First-principles data

At the DFT (r2SCAN) level, YSc₂GaN₄ (Cm, no. 8) shows a ρ_calc of 5.297 g/cc, an average distance from each atom to its closest neighbor of 2.165 Å, an a of 10.55 Å, a unit cell dimension b of 3.196 Å, a lattice parameter c of 5.718 Å and a conventional unit cell angle β of 97.89 °. At the DFT (PBEsol) level, ordered Cd₂SnS₀.₅Te₂.₅ (P3m1, no. 156) shows a ρ_calc of 6.984 g/cc, an average distance from each atom to its closest neighbor of 2.957 Å, an a of 4.246 Å, a lattice parameter c of 20.67 Å and an average Cd-site bond length (6 nearest neighbors) of 2.977 Å.